At the TASK level, substitutional nitrogen (N_O) with additional hydrogen near the a-Al2O3/a-InGaZnO4 heterointerface (2.7 Å into the a-Al2O3 from interface 1) (remark: one site in one model; a metastable level in HSE06; the passivant doesn't stay bonded at the defect; includes a wider rearrangement of the stack; an unsure charge correction; its depth differs with its charge; the same calculation in HSE06 missed its lab check) shows a +5/+4 CTL referenced to the VBM of amorphous InGaZnO4 of 1.58 eV and a +4/+3 CTL referenced to the VBM of amorphous InGaZnO4 of 1.18 eV.
At the r2SCAN meta-GGA level, carbon on oxygen's site with extra hydrogen near the interface of amorphous SiO2 on amorphous InGaZnO4, model 2 (3.4 Å into the a-InGaZnO4 from interface 2) (remark: one site in one model; one charge is only metastable; the glass itself may hold the carrier; the passivant doesn't stay bonded at the defect; includes a wider rearrangement of the stack; an unsure charge correction; the same calculation in HSE06 missed its lab check) shows a +7/-1 CTL referenced to the VBM of amorphous InGaZnO4 of 1.58 eV.